Calculations on a Ga atom (bonded to 5 O; 3.95 Å from the defect) at an O vacancy holding one H (charge +1; as H on metal; the missing O was bonded to 1 Ga and 3 Zn; nearest metals Zn at 2.0 Å, Zn at 2.0 Å, Ga at 2.1 Å, Zn at 2.1 Å and Ga at 3.2 Å) in amorphous ternary oxide containing gallium and zinc in a mole ratio of 1 to 1 with DFT (r2SCAN) (remark: such values missed their lab check; a learned potential made the glass) yield a quadrupole coupling C_Q of ⁷¹Ga of 11.4 MHz and a field-gradient asymmetry η of 0.62. With LAK on r2SCAN geometries, we obtain for a Ga atom (bonded to 4 O; 3.59 Å from the defect) at an O vacancy with one H 2.5 Å away (charge -1; as H on metal; the missing O was bonded to 3 In; the metals nearest to the vacant site are In at 1.6 Å, In at 1.9 Å, In at 2.2 Å, Ga at 3.2 Å and In at 3.5 Å) in amorphous ternary oxide containing indium and gallium in a mole ratio of 1 to 1 (remark: such values missed their lab check; a learned potential made the glass; metals trap two of the electrons, and in HSE06 such forms are almost never as stable as charge +1) a quadrupole coupling C_Q of ⁷¹Ga of -14.1 MHz. With DFT (r2SCAN), we obtain for a Ga atom (bonded to 4 O at 1.79 to 1.93 Å) in In-Ga-Zn oxide (amorphous, 3:2:1 metal atomic ratio) (defect-free, quenched sample 4) (remark: such values missed their lab check; a learned potential made the glass) a quadrupole coupling C_Q of ⁷¹Ga of 22.4 MHz and a field-gradient asymmetry η of 0.78. Calculations on a Ga atom (bonded to 4 O; 3.06 Å from the defect) at an O vacancy holding two H (charge 0; as two H on metals; the missing O was bonded to 1 In, 2 Ga and 1 Zn; nearest metals Ga at 2.0 Å, Ga at 2.2 Å, In at 2.3 Å, Zn at 2.8 Å and Ga at 3.4 Å) in amorphous In-Ga-Zn oxide (In:Ga:Zn = 2:3:1) with DFT (r2SCAN) (remark: such values missed their lab check; a learned potential made the glass) yield a quadrupole coupling C_Q of ⁷¹Ga of -14.2 MHz and a field-gradient asymmetry η of 0.55. Calculations on a Ga atom (bonded to 4 O; to 5 O without the defect; 2.04 Å from the defect) at an O vacancy holding one H (charge +1; as H on metal; the missing O was bonded to 1 In and 2 Ga; nearest metals Ga at 2.0 Å, In at 2.1 Å, Ga at 2.2 Å, Ga at 3.1 Å and In at 3.6 Å) in In-Ga-Zn oxide (amorphous, 1:4:1 metal atomic ratio) with DFT (r2SCAN) (remark: such values missed their lab check; a learned potential made the glass) yield a quadrupole coupling C_Q of ⁷¹Ga of -24.0 MHz and a field-gradient asymmetry η of 0.10. Calculations on a Ga atom (bonded to 5 O; 2.82 Å from the defect) at an O vacancy (charge +2; the missing O was bonded to 3 Ga; nearest metals Ga at 1.7 Å, Ga at 2.1 Å, Ga at 2.8 Å, Ga at 3.1 Å and Ga at 3.6 Å) in Ga2O3 with an amorphous structure with DFT (r2SCAN) (remark: such values missed their lab check; a learned potential made the glass; includes a lasting rearrangement of the glass; the sign means little, as η is near 1) yield a quadrupole coupling C_Q of ⁷¹Ga of 33.1 MHz and a field-gradient asymmetry η of 0.94. With LAK on r2SCAN geometries, we obtain for a Ga atom (bonded to 4 O; 3.99 Å from the defect) at an O vacancy (charge 0; the missing O was bonded to 2 Ga and 1 Zn; nearest metals Ga at 1.5 Å, Ga at 1.6 Å, Zn at 3.3 Å, Ga at 3.3 Å and Ga at 3.5 Å) in amorphous ternary oxide containing gallium and zinc in a mole ratio of 2 to 1 (remark: such values missed their lab check; a learned potential made the glass) a quadrupole coupling C_Q of ⁷¹Ga of 19.7 MHz. With HSE06 on r2SCAN geometries, we obtain for a Ga atom (bonded to 5 O; 3.12 Å from the defect) at interstitial H (charge -1; as H on metal; nearest metals Ga at 1.5 Å, Ga at 2.6 Å, Ga at 2.7 Å, In at 2.8 Å and Ga at 3.1 Å) in amorphous ternary oxide containing indium and gallium in a mole ratio of 1 to 5 (remark: such values missed their lab check; a learned potential made the glass; usually not the lowest form at this charge; includes a lasting rearrangement of the glass) a quadrupole coupling C_Q of ⁷¹Ga of -14.0 MHz. With HSE06 on r2SCAN geometries, we obtain for a Ga atom (bonded to 4 O at 1.83 to 1.89 Å) in In-Ga-Zn oxide (amorphous, 1:2:1 metal atomic ratio) (defect-free, quenched sample 7) (remark: such values missed their lab check; a learned potential made the glass) a quadrupole coupling C_Q of ⁷¹Ga of 9.3 MHz. With DFT (r2SCAN), we obtain for a Ga atom (bonded to 4 O at 1.83 to 1.92 Å) in amorphous In-Ga oxide (In:Ga = 1:2) (defect-free, quenched sample 4) (remark: such values missed their lab check; a learned potential made the glass) a quadrupole coupling C_Q of ⁷¹Ga of -17.7 MHz and a field-gradient asymmetry η of 0.25. Calculations on a Ga atom (bonded to 4 O; 3.51 Å from the defect) at an O vacancy (charge +2; the missing O was bonded to 2 Ga and 1 Zn; nearest metals Ga at 1.6 Å, Ga at 2.0 Å, Zn at 2.4 Å, Ga at 3.3 Å and Zn at 3.3 Å) in amorphous In-Ga-Zn oxide (In:Ga:Zn = 1:3:6) with HSE06 on r2SCAN geometries (remark: such values missed their lab check; a learned potential made the glass; includes a lasting rearrangement of the glass) yield a quadrupole coupling C_Q of ⁷¹Ga of 16.0 MHz. With LAK on r2SCAN geometries, we obtain for a Ga atom (bonded to 5 O; 3.89 Å from the defect) at an O vacancy (charge 0; the missing O was bonded to 2 Ga and 1 Zn; nearest metals Ga at 1.6 Å, Ga at 1.7 Å, Zn at 2.6 Å, Ga at 3.0 Å and Ga at 3.3 Å) in amorphous Ga-Zn oxide (Ga:Zn = 5:1) (remark: such values missed their lab check; a learned potential made the glass) a quadrupole coupling C_Q of ⁷¹Ga of -5.8 MHz. Calculations on a Ga atom (bonded to 4 O; 3.55 Å from the defect) at an O vacancy (charge +2; the missing O was bonded to 3 Ga; nearest metals Ga at 1.9 Å, Ga at 2.1 Å, Ga at 2.4 Å, Ga at 3.3 Å and Ga at 3.3 Å) in amorphous In-Ga-Zn oxide (In:Ga:Zn = 1:3:2) with LAK on r2SCAN geometries (remark: such values missed their lab check; a learned potential made the glass; includes a lasting rearrangement of the glass) yield a quadrupole coupling C_Q of ⁷¹Ga of 20.6 MHz. With LAK on r2SCAN geometries, we obtain for a Ga atom (bonded to 4 O; 3.67 Å from the defect) at an O vacancy with one H 3.7 Å away (charge -1; as H on metal; the missing O was bonded to 1 In, 1 Ga and 1 Zn; the metals nearest to the vacant site are In at 2.2 Å, In at 2.6 Å, Ga at 3.3 Å, Zn at 3.6 Å and Ga at 3.8 Å) in In-Ga-Zn oxide (amorphous, 2:1:1 metal atomic ratio) (remark: such values missed their lab check; a learned potential made the glass; it may ionize in a larger cell; metals trap two of the electrons, and in HSE06 such forms are almost never as stable as charge +1; includes a lasting rearrangement of the glass) a quadrupole coupling C_Q of ⁷¹Ga of 18.9 MHz. With LAK on r2SCAN geometries, we obtain for a Ga atom (bonded to 4 O; 3.99 Å from the defect) at interstitial H (charge -1; as H on metal; nearest metals In at 1.8 Å, In at 2.2 Å, Zn at 2.4 Å, Ga at 3.1 Å and Ga at 3.3 Å) in InGaZnO4 with an amorphous structure (remark: such values missed their lab check; a learned potential made the glass; usually not the lowest form at this charge; includes a lasting rearrangement of the glass) a quadrupole coupling C_Q of ⁷¹Ga of -17.8 MHz. Calculations on a Ga atom (bonded to 4 O; 3.88 Å from the defect) at an O vacancy with one H 3.6 Å away (charge -1; as H on metal; the missing O was bonded to 3 In and 1 Ga; the metals nearest to the vacant site are Zn at 1.5 Å, Ga at 1.6 Å, In at 2.5 Å, Zn at 2.8 Å and Zn at 3.5 Å) in In-Ga-Zn oxide (amorphous, 3:1:2 metal atomic ratio) with DFT (r2SCAN) (remark: such values missed their lab check; a learned potential made the glass; it may ionize in a larger cell; metals trap two of the electrons, and in HSE06 such forms are almost never as stable as charge +1) yield a quadrupole coupling C_Q of ⁷¹Ga of 12.1 MHz and a field-gradient asymmetry η of 0.68. Calculations on a Ga atom (bonded to 6 O; to 4 O without the defect; 3.72 Å from the defect) at interstitial H (charge -1; as H on metal; nearest metals In at 1.8 Å, In at 2.0 Å, Ga at 2.4 Å, Ga at 3.3 Å and Ga at 3.6 Å) in amorphous ternary oxide containing indium and gallium in a mole ratio of 2 to 1 with DFT (r2SCAN) (remark: such values missed their lab check; a learned potential made the glass; usually not the lowest form at this charge) yield a quadrupole coupling C_Q of ⁷¹Ga of 18.9 MHz and a field-gradient asymmetry η of 0.33.